DFT results

## ZrSnS3 (space group Pnma)
r²SCAN+rVV10 results
density: 4.24 g/cm³
energy above competing phases: -15 meV/atom
cohesive energy: 5.04 eV/atom
expt.: density = 4.302 g/cm³ (orthorhombic, calculated from X-ray cell)

## ordered CoSe$_{0.75}$S$_{1.25}$ (space group R3)
r2SCAN meta-GGA results
density: 5.78 g/cm³
energy above competing phases: 25 meV/atom
cohesive energy: 3.83 eV/atom
states at Fermi level: 0.28 per eV per atom

## LiHgBO3 (space group P-1)
GGA-PBEsol results
density: 5.98 g/cm³

## Cs3Sb (space group Pm-3m)
r²SCAN+rVV10 results
density: 1.99 g/cm³
cohesive energy: 1.55 eV/atom
states at Fermi level: 0.515 per eV per atom
expt.: Cs3Sb (cubic, Fm-3m): density = 4.4 g/cm³

## Li4Ge3O8 (space group P4132), no spin
r²SCAN+U results
density: 4.57 g/cm³

## BeCr$_{3}$O$_{6}$ (space group Pmn2$_{1}$)
r²SCAN+U results
density: 4.65 g/cm³
energy above competing phases: 21 meV/atom

## LiNiPO$_{4}$·3H$_{2}$O (space group P3)
r²SCAN+U+rVV10 results
density: 2.83 g/cm³

## Rb2NiF6 (space group P-3m1)
r2SCAN meta-GGA results
density: 4.15 g/cm³
energy above competing phases: 16 meV/atom
cohesive energy: 3.75 eV/atom

## LaMnOsO6 (space group P312)
r²SCAN+U results
density: 6.82 g/cm³
energy above competing phases: -17 meV/atom

## AgAuS (space group Cmcm)
r²SCAN+rVV10 results
density: 9.23 g/cm³
cohesive energy: 3.45 eV/atom
expt.: AgAuS (petrovskaite): density = 9.44 g/cm³ (X-ray density)

## Al$_{2}$SnTe$_{4}$ (space group C2/c)
r2SCAN meta-GGA results
density: 4.89 g/cm³
energy above competing phases: 34 meV/atom
cohesive energy: 3.23 eV/atom

## Ca$_{2}$Mg$_{15}$Ag$_{2}$ (space group R$\bar{3}$m)
r2SCAN meta-GGA results
density: 2.41 g/cm³
energy above competing phases: 81 meV/atom
cohesive energy: 1.89 eV/atom
states at Fermi level: 0.47 per eV per atom

## K2PtIr2Te6 (space group R-3), no spin
r²SCAN+rVV10 results
density: 7.15 g/cm³
cohesive energy: 4.05 eV/atom

## Rb$_{2}$PH$_{2}$ (space group Cm)
r2SCAN meta-GGA results
density: 2.54 g/cm³
cohesive energy: 2.26 eV/atom

## AlSe6Br3 (space group P-1)
r²SCAN+D4 results
density: 3.74 g/cm³
energy above competing phases: 22 meV/atom

## LiHfIrSn (space group F-43m)
r2SCAN meta-GGA results
density: 12.43 g/cm³
energy above competing phases: -90 meV/atom
cohesive energy: 5.39 eV/atom

## LiLuTe$_{2}$ (space group R$\bar{3}$m)
r²SCAN+rVV10 results
density: 6.63 g/cm³
energy above competing phases: 7 meV/atom
cohesive energy: 4.25 eV/atom

## KSrPd$_{2}$Ge$_{2}$ (space group P2$_{1}$)
r2SCAN meta-GGA results
density: 5.37 g/cm³
energy above competing phases: 72 meV/atom
states at Fermi level: 0.56 per eV per atom

## Na$_{4}$Ni$_{2}$O$_{5}$ (space group C2)
r2SCAN meta-GGA results
density: 3.43 g/cm³
energy above competing phases: 126 meV/atom
cohesive energy: 3.79 eV/atom

## FeOs$_{2}$As$_{6}$ (space group Pnnm)
r2SCAN meta-GGA results
density: 9.94 g/cm³
cohesive energy: 4.46 eV/atom

## LiMn$_{2}$Se$_{2}$S (space group Cc)
r2SCAN meta-GGA results
density: 3.67 g/cm³
cohesive energy: 3.64 eV/atom
states at Fermi level: 0.374 per eV per atom

## KCrV$_{3}$O$_{5}$ (space group Pm)
r²SCAN+U results
density: 4.89 g/cm³
energy above competing phases: 73 meV/atom

## CsVBr$_{3}$ (space group P6$_{3}$/mmc)
r²SCAN+U results
density: 4.33 g/cm³
energy above competing phases: -70 meV/atom

## W$_{2}$NiBe$_{2}$Si (space group C2/m)
r2SCAN meta-GGA results
density: 11.63 g/cm³
energy above competing phases: -74 meV/atom
cohesive energy: 5.91 eV/atom
states at Fermi level: 0.14 per eV per atom

## Mn$_{2}$Rh$_{3}$Ge (space group I4/mmm)
r²SCAN+rVV10 results
density: 9.95 g/cm³
energy above competing phases: -17 meV/atom
cohesive energy: 5.32 eV/atom
states at Fermi level: 0.17 per eV per atom

## NaCrPO4 (space group P42/m)
r²SCAN+U results
density: 2.81 g/cm³

## monoclinic F3 Ni1 O2 P1 (space group Cc)
r²SCAN+U+rVV10 results
density: 3.20 g/cm³

## Sr$_{5}$MnO$_{7}$ (space group P4/mmm)
r2SCAN meta-GGA results
density: 5.18 g/cm³
energy above competing phases: 6 meV/atom
cohesive energy: 5.33 eV/atom

## orpiment (As2S3) (space group P21/c)
r²SCAN+D4 results
density: 3.41 g/cm³
energy above competing phases: -26 meV/atom
expt.: density = 3.46 g/cm³ (orpiment, monoclinic)

## Fe4GeAs3 (space group Pm)
r2SCAN meta-GGA results
density: 7.69 g/cm³
cohesive energy: 3.94 eV/atom

## Ba$_{3}$CoO$_{4}$ (space group R$\bar{3}$c)
r2SCAN meta-GGA results
density: 5.97 g/cm³
energy above competing phases: -17 meV/atom
cohesive energy: 5.20 eV/atom

## MnSc4S5 (space group I4/m)
r²SCAN+rVV10 results
density: 3.77 g/cm³
energy above competing phases: 93 meV/atom
cohesive energy: 5.50 eV/atom
states at Fermi level: 0.43 per eV per atom